Simulation summary

CsUAuTe3 [Cmcm] by DFT-r2SCAN => electronic density of states near the Fermi level (within about 0.4 eV) 0.324 states/eV per atom, spin polarisation in the vicinity of the Fermi level 89.43 %, maximum local spin moment 2.221 μ_B
La2PdAgGe2 [P-6m2], (11-20) facet, 8.8 Å thin film by r2SCAN+D3(BJ)+SOC => computed band-gap energy 0.00 eV
VPd6CuAu [Cm] by DFT-PBEsol => electronic density of states near the Fermi level (within about 0.4 eV) 0.958 states/eV per atom, spin polarisation in the vicinity of the Fermi level 13.69 %, maximum local spin moment 0.442 μ_B, formation energy referenced to the C2/m phases of VPd6Au2 and VPd6Cu2 3.299 meV atom⁻¹
fergusonite GdTaO4 [C2/c], gadolinium-site hafnium, 1-in-4 replacement by PBEsol+U (remark: doubtful) => total spin magnetic moment of the cell 21.77 μ_B, maximum local spin moment 6.854 μ_B
ordered Sn0.25Si0.25Ge0.5 [Imm2], (110) facet, H-capped slab of thickness 3.9 Å by DFT-HSE06 => electron affinity 2.46 eV
UCdO4 [Cmmm], (010) facet, 7.1 Å thin film by DFT-HSE06 => ionisation energy 7.81 eV
Ir4Al, (100) film, about 9 Å thick ({310} on the underlying cubic axes) by PBEsol+SOC => WF 4.95 eV
Ru3Pt4NiAl4 [Cm], platinum-site gold (next to 3 Al and 5 Ru), 1-in-12 replacement by PET-OMAD-S (machine-learned potential) => substitution energy E_sub 0.84 eV
Al3As2Sb [Pm], neutral As vacancy (site 4 of 4), 48-atom cell, from the pure elements by r2SCAN+D3(BJ)-ATM (remark: doubtful: it includes the strain energy of another functional's geometry) => defect formation energy 4.54 eV
Ta4PtNi, (101) film, about 8 Å thick by DFT-r2SCAN => electronic density of states near the Fermi level (within about 0.2 eV) 0.863 states/eV per atom
TiAgAl2 [P4mm], (110) facet, 4.2 Å thin film by PBEsol+DMFT => largest long-lived d-shell local moment in the paramagnetic state 0.766 μ_B, maximum instantaneous local moment of a d shell 1.798 μ_B, QP mass enhancement 1.798
2H-VS2, 2D form, 3 ML by rev-vdW-DF2 => magnetic moment 0.27 μB per atom
PbTe [P63/mmc], (11-20) facet, 11.2 Å thin film by DFT-r2SCAN => average nearest-neighbor distance ⟨dNN⟩ 3.161 Å, film thickness measured between the outermost atomic centers 8.961 Å, shortest interatomic distance 3.094 Å
ZrBrCl [R3m], 2D form, 4 ML by PET-OMat-S+D3(BJ) (machine-learned potential) => energy of cleavage 0.31 J/m^2
ordered Ga0.5Al0.5Sb [Pca21] by PET-OMat-S (machine-learned potential) (remark: without LO-TO splitting) => highest-frequency Γ mode without LO–TO splitting 285 cm⁻¹
Pb5CdSe3Te3 [Pmm2], neutral tellurium-on-lead antisite (site 1 of 5), 24 atoms per supercell by r2SCAN+rVV10 (remark: doubtful: the moment doesn't fit the electron count, so bands are partly filled on this k-mesh) => computed energy separation between the highest filled and lowest empty states 0.000 eV
HfTe2Se [Pm] by rVV10 => ρ_calc 7.440 g/cm3, average nearest-neighbor distance ⟨dNN⟩ 2.819 Å, a 5.910 Å, cell parameter along the b axis 3.855 Å, lattice constant c 10.13 Å, angle β between the conventional lattice vectors a and c 97.63 degrees
Mg5Bi [P-62m], (10-10) facet, 9.6 Å thin film by rMS-RPBEl => WF 3.36 eV
Sc3AlO6 [R-3], oxygen-site phosphorus (site 2 of 2), 1-in-24 replacement by DFT (LDA) => total spin magnetic moment of the cell 1 μ_B, maximum local spin moment 0.507 μ_B
Ti2NbPd [P4/mmm], (110) facet, 11.2 Å thin film by optB86b-vdW (remark: doubtful: it includes the strain energy of another functional's geometry) => surface energy per unit area 2.26 J/m^2
Li2TlCl3, thin (010)-oriented layer, approximately 8 Å thick, indexed in the ordered unit cell, with Rb on the outermost Tl sites by HISS+SOC => electron affinity 1.59 eV
HCoO2 [R-3m] by DFT-HSE06 => computed largest energy gap near the Fermi level 4.051 eV, computed energy separation between the highest filled and lowest empty states 4.051 eV
BaSn2O3 [Imma], (100) facet, 9.2 Å thin film by DFT-HSE06 => computed minimum direct band gap 1.667 eV
MnAl5 [P-62m], neutral interstitial oxygen, 36 atoms per supercell by DFT-PBEsol (remark: doubtful: the moment doesn't fit the electron count, so bands are partly filled on this k-mesh) => total spin magnetic moment of the cell 0.504 μ_B, maximum local spin moment 0.519 μ_B